{"formula": "Rh(CO)(ads) on O-precovered Rh(111) with an O areal density of 7.9 × 10^14 cm⁻²", "case": "cell cross-section 1.01 nm^2", "xc": "RPBE//rev-vdW-DF2", "remark": "the same calculation in rev-vdW-DF2 missed its lab check on clean surfaces; the layer rearranges into a higher form than its reference, and a lower one may exist; the search may have missed a lower arrangement of the layer", "formation energy relative to Rh(s), CH4(g), H2O(g) and H2(g) [eV]": 3.23, "adsorption energy penalty vs. the clean surface (positive = weaker binding) [eV]": 0.98}